compound, symmetry, case, theory, remark, surface energy per unit area [J m-2]
ordered FrSr0.75Ca0.25Bi(1 0 -1) surface, "Pm, no. 6", -, r²SCAN+rVV10, -, 0.36
L10 NiPt(2 1 0) surface, "P4/mmm, no. 123", -, DFT-r2SCAN, -, 1.95
orthorhombic CrB(1 1 1) surface, -, -, DFT-r2SCAN, -, 2.84
MgAu(0 0 1) surface, "P42/mmc, no. 131", -, DFT-r2SCAN, -, 0.96
KCuNiF6(1 0 1) surface, "P4/nmm, no. 129", -, r²SCAN+U, -, 0.52
CoAuO2, R-3m, "(01-18) surface, no spin", DFT-r2SCAN, may be polar, 1.51
Mg4NiMn3O8(1 0 0) surface, "C222, no. 21", -, DFT-r2SCAN, -, 0.93
Rb3AsSe4(0 1 0) surface, "Pnma, no. 62", -, DFT-r2SCAN, -, 0.20
NaTcO(AsO4), "C2/c, no. 15", (2 2 -1) facet, DFT-r2SCAN, may be polar, 0.71
Sr2Pb2MnFeTaWO12(0 1 0) surface, "Cc, no. 9", -, DFT-r2SCAN, -, 1.34
NiAs-type VTe(10-12) surface, "P63/mmc, no. 194", -, r²SCAN+rVV10, -, 0.95
MnPdGa4(1 0 0) surface, "I4/mmm, no. 139", -, DFT-r2SCAN, -, 0.96
ZrNb3Mn8(1 1 0) surface, "Cm, no. 8", -, DFT-r2SCAN, -, 2.22
AsTeBr(2 1 1) surface, "F-43m, no. 216", -, r²SCAN+rVV10, may be polar, 0.29
Mn2CoAl(1 0 0) surface, "P42/mnm, no. 136", -, DFT-r2SCAN, -, 1.99
Lu3MgZrN5(0 1 0) surface, "Cm, no. 8", -, DFT-r2SCAN, -, 2.64
Sc2Au4ZnAl, P-3m1, (11-22) surface, DFT-r2SCAN, -, 1.47
BaMnO3(10-11) surface, "P-6m2, no. 187", -, DFT-r2SCAN, -, 0.98
Mn3Fe4Pd(1 1 1) surface, "Fmmm, no. 69", -, DFT-r2SCAN, -, 1.82
RbRh2F6(1 1 1) surface, "Fd-3m, no. 227", -, DFT-PBEsol, -, 0.24
ZrRh4Ir(1 3 1) surface, "Cmmm, no. 65", -, DFT-r2SCAN, -, 2.23
ramsdellite MnO2(1 0 2) surface, -, -, r²SCAN+U, may be polar, 1.02
Tb2CdGe2(2 0 1) surface, "P4/mbm, no. 127", -, DFT-r2SCAN, -, 1.14
GaSbPo2(02-21) surface, "R-3m, no. 166", -, r²SCAN+D4, -, 0.41